Simulation summary

Within LDA, ZrSnPt3Se10 [P3m1] (at 1.5 GPa) is found to have a cell volume per atom of 20.8 Å³ per atom.

Within MACE-MPA-0 (machine-learned potential), Ba$_{2}$SrIn$_{2}$ [P$\bar{3}$m1] is found to have a lowest Γ-point phonon frequency excluding acoustic modes (imaginary reported as negative) of 51.85 cm^-1.

Y2In2AlN5 [R-3m] was studied in r2SCAN+rVV10, where its formation energy equals -1.00 eV/atom.

Ca2CdSe2F2 [P-4m2] was studied in PET-MAD-S 1.6 (machine-learned potential), where its bulk modulus K equals 59 GPa.